| Formula | Case | Theory | Remark | Result |
|---|---|---|---|---|
| O_i defect in amorphous In-Ga-Zn oxide, cation ratio In:Ga:Zn = 1:2:1 | at a site where it rests at charge 0 as a peroxide ion, with O bonded to Ga at 1.91 Å, Zn at 1.94 Å, and O bonded to Ga at 1.87 Å | HSE06 (relaxed in HSE06) | a learned potential made the glass; not checked against measurements, and a related check on crystals missed; one site in one model | transition level below conduction band (0/-1) 1.00 eV; transition level below conduction band (-1/-2) 1.32 eV; transition level above valence band (0/-2) 1.66 eV; transition level above valence band (0/-1) 1.82 eV; transition level above valence band (-1/-2) 1.50 eV |
| atomic C adsorbed on Ru/Si-terminated CsCl-type RuSi(110) | - | rev-vdW-DF2 | - | net Bader charge on the adsorbate -1.91 e; work function change on adsorption (one adsorbate per 0.97 nm²) -0.03 eV; highest harmonic wavenumber of the adsorbate 859 cm-1 |
| reaction Mo((CH3)3CN)2(N(CH3)2)2* → Mo((CH3)3CN)(N(CH3)2)2* + (CH3)3CN* on Si-terminated tetragonal MoSi2(112) precovered with 15.7 Si per nm² | 1.65 nm² cell | optB88-vdW//rev-vdW-DF2 | the same calculation in rev-vdW-DF2 missed its lab check on clean surfaces' barriers; the surface itself rearranges; the layer rearranges into a lower form than its reference; the search may have missed a lower arrangement of the layer; the layer is metastable; only an estimate, as no saddle converged | activation barrier from the adsorbed reactant 1.26 eV; energy of the transition state relative to the gas-phase reactant -2.12 eV |
| ferroelectric o-phase (Pca21) of bulk Hf₀.₅Zr₀.₅O₂ | ordered alloy, at -1% biaxial strain in its (111) plane | r2SCAN+rVV10 | not checked against measurements | edge a of its 12-atom cell 5.221 Å; edge b of its 12-atom cell 5.017 Å; edge c of its 12-atom cell 5.041 Å |
| F⁻-mediated splitting of Si(GeH₃)₂F-GeH₃ (SiGe model cluster) at its Si–Ge bond under aqueous conditions | 3 further explicit waters, etchant at 1 mol/L, an alternative to the lowest path found, associative path | PBE0-D3(BJ)/SMD//B3LYP-D4 | this method missed its lab check; rough, as a constrained structure stands in for a saddle; ωB97M-V's barriers for Ge and SiGe are far above those from measured etch rates | Gibbs energy barrier at 25 °C (largest rise from the reactants or any minimum reached first) 66.4 kJ/mol |
| reduced-density amorphous InGaZnO₄ (ρ = 5.24 g cm⁻³) | In atom (neighbours O at 2.02, 2.07, 2.11 and 2.17 Å; nearest metal Zn at 3.25 Å; 4.5 Å from the defect) at an O vacancy (charge +1; the missing O was bonded to 1 Ga and 3 Zn; nearest metals Ga at 1.8 Å, Zn at 2.5 Å, Zn at 2.5 Å, Zn at 2.7 Å and Zn at 3.7 Å) | r²SCAN | a learned potential made the glass; this form is never the stable one in HSE06 | net s spin on the atom (in its PAW sphere) 0.002 electrons; net p spin on the atom (in its PAW sphere) 0.000 electrons; net d spin on the atom (in its PAW sphere) 0.000 electrons |
| amorphous In-Zn-O with In:Zn = 1:3 | O atom (bonded to 1 In and 2 Zn; 2.65 Å from the defect) at an O vacancy holding two H (charge 0; as two H on metals; the missing O was bonded to 1 In and 3 Zn; nearest metals Zn at 2.1 Å, Zn at 2.1 Å, Zn at 2.3 Å, In at 2.3 Å and Zn at 3.2 Å) | HSE06 on r2SCAN geometries | such values missed their lab check; a learned potential made the glass | quadrupole coupling C_Q of ¹⁷O 5.17 MHz |
| adsorbed AlH₃Cl on Cu(111) | - | rev-vdW-DF2 | some starts fell apart, so it may be short-lived | net Bader charge on the adsorbate -0.18 e; work function change on adsorption (one adsorbate per 0.9 nm²) 0.51 eV; highest harmonic wavenumber of the adsorbate 1427 cm-1 |